compound; case; theory; remark; standard reduction potential vs SHE [V]
one-electron reduction of aqueous [Cu(C₆H₅N₃)₂(H₂O)₄]²⁺ to [Cu(C₆H₅N₃)₂(H₂O)₂]⁺ and 2 H₂O; ligand, in any protonation state: benzotriazole; PBE0-D3(BJ)/SMD//B3LYP-D4 with 12 explicit outer waters; the method's mean absolute error on like measurements is 0.19 V; 0.56
the aqueous half-reaction [PtCl(OH)4(H2O)]⁻ + 2 H⁺ + 2 e⁻ ⇌ [PtCl(OH)2(H2O)]⁻ + 2 H2O; -; ωB97M-V/SMD//B3LYP-D4 with no outer waters; "this method missed its lab check; the method's mean absolute error on like measurements is 0.49 V"; 1.07
reduction [WO₂F₄]²⁻ + e⁻ = [WO₂F₄]³⁻ in aqueous solution; -; PBE0-D3(BJ)/SMD//B3LYP-D4 with no outer waters and a literature proton hydration energy; "the same calculation in ωB97M-V/SMD missed its lab check; the method's mean absolute error on like measurements is 0.38 V"; -2.16
(2+/+) half-cell of aqueous [Cu(C₆H₁₅NO₃)(H₂O)]; ligand, in any protonation state: triethanolamine; r²SCAN-D4/SMD//B3LYP-D4 with no outer waters and a literature proton hydration energy; "the same calculation in ωB97M-V/SMD missed its lab check; the method's mean absolute error on like measurements is 0.26 V; a structure keeps a stray imaginary mode"; -0.07
electrode reaction [PtCl₂(OH)₄]²⁻ + 2H⁺ + 2e⁻ ⇄ [PtCl₂(OH)₂]²⁻ + 2H₂O (aqueous); -; DLPNO-CCSD(T)/CBS//B3LYP-D4 plus ωB97M-V/SMD solvation with no outer waters; "the same calculation in ωB97M-V/SMD missed its lab check; the method's mean absolute error on like measurements is 0.29 V"; 1.03
the aqueous half-reaction [TiOF3(OH)]²⁻ + H⁺ + e⁻ ⇌ [TiF3(OH)2]²⁻; -; r²SCAN-D4/SMD//B3LYP-D4 with no outer waters; "the same calculation in ωB97M-V/SMD missed its lab check; the method's mean absolute error on like measurements is 0.26 V"; -1.28
[Ni(HO₂)(H₂O₂)(O₂)(H₂O)₃]/[Ni(HO₂)₃(H₂O)₃]⁻ couple in aqueous solution; ligand, in any protonation state: peroxide; ωB97M-V/C-PCM//B3LYP-D4 with no outer waters and a literature proton hydration energy; "the same calculation in ωB97M-V/SMD missed its lab check; a ligand is largely a radical, so the oxidation state is only formal"; 0.05
aqueous half-reaction [Ce(C2O4)(H2O)6]²⁺ + H2O + e⁻ ⇌ [Ce(C2O4)(H2O)7]⁺; ligand, in any protonation state: oxalate; r²SCAN-D4/SMD//B3LYP-D4 with no outer waters and a literature proton hydration energy; "the same calculation in ωB97M-V/SMD missed its lab check; the method's mean absolute error on like measurements is 0.26 V; Ce's f orbital was held fixed, which can move it by several kJ/mol"; 0.99